Simulation summary

Na2Si2O5 [Ccc2], +0.5% biaxial strain in the (001) plane
functional: HSE06@PBE
calculated direct gap Eg,dir: 6.358 eV